DFT results

crystal	symmetry	system	functional	remark	result
α-cristobalite SiO2(101) with 4.9 single silanols per nm²	-	band of the Si-O stretch of OH bonded to Hf and Si (mixed with the torsion of OH bonded to Si; 2 modes per cell) at the reacting site after the step O-HfCl3* + H2O → O-HfCl2(OH)* + HCl (earlier: HfCl4 binds at O-H and loses Cl as HCl), 1.6 nm² cell	rev-vdW-DF2	such values missed their lab check in r2SCAN+rVV10; the product may have lower forms	intensity-weighted band centre (harmonic) 798 cm^-1
adsorbate-free Ir(111)	-	band of the antisymmetric deformation of CH3 bonded to N (the lower in wavenumber of 2 such; one mode per cell) at the reacting site after the step SiMe3* → SiMe2* + Me* (earlier: SiMe3(NMe2) dissociates at its bond to NMe2), in-plane cell area of 1.0 nm²	PBEsol	such values missed their lab check in r2SCAN+rVV10; the product may have lower forms	vibrational frequency in the harmonic approximation 1296 cm^-1
hydroxylated α-Al2O3(0001), with 15.3 bridging OH per nm²	-	band of the bend of OH bonded to two Al (the highest in wavenumber of 3 such; 2 modes per cell) at the reacting site after the step Ru(dmbd)(CO)3 → Ru(dmbd)(CO)2* + CO (dmbd = 2,3-dimethylbutadiene), 1.4 nm² cell	PBEsol	such values missed their lab check in r2SCAN+rVV10; the product may have lower forms	intensity-weighted band centre (harmonic) 896 cm^-1
zinc-blende GaAs	F-43m	O on As's site next to interstitial H, charge 0, C3v symmetry, local vibrational mode: the highest of 4, mainly a stretch of Ga-H	r2SCAN	the cell may be too small	vibrational frequency in the harmonic approximation 2090 cm^-1; harmonic vibrational frequency (64-site supercell, single k-point) 2067 cm^-1; wavenumber ν̃ in the harmonic approximation for ²H on the defect's H site 1487 cm^-1
zinc-blende GaP	F-43m	N on P's site next to S on P's site, charge +1, Cs symmetry, local vibrational mode: the highest of 3	HSE06 at r2SCAN's lattice	-	harmonic vibrational frequency (64-site supercell, single k-point) 512 cm^-1
4H-SiC	P63mc	P on Si's site next to Sc on Si's site, 4H polytype, charge +1, C1 symmetry, local vibrational mode: the only one, mostly of atoms other than the defect's P, in a phonon gap	RPBE at r2SCAN's lattice	its lab check passed, but had no case like this	vibrational frequency in the harmonic approximation 662 cm^-1
adsorbate-free Mo(110)	-	band of the symmetric Mo-O stretch of O bonded to C and two Mo (mixed with the Mo-C stretch of C bonded to Co, three Mo and O; one mode per cell) at the reacting site after the step CoCp(CO)2 → Co(C5H5)(CO)* + CO*, in-plane cell area of 1.1 nm²	r2SCAN+rVV10	such values missed their lab check in r2SCAN+rVV10; the product may have lower forms	vibrational frequency in the harmonic approximation 350 cm^-1; harmonic wavenumber after deuteration (H → D) 353 cm^-1
β-Si3N4(0001) surface terminated with 6.0 NH2 and 6.0 NH per nm²	-	band of the skeletal bend at CH bonded to two C (mixed with the C-C stretch of CH bonded to two C; the highest in wavenumber of 3 such; 2 modes per cell) at the reacting site after the step N-H* + SiPh(OMe)3 → N-SiPh(OMe)2* + MeOH, in-plane cell area of 1.5 nm²	rev-vdW-DF2	such values missed their lab check in r2SCAN+rVV10; the product may have lower forms	intensity-weighted band centre (harmonic) 1011 cm^-1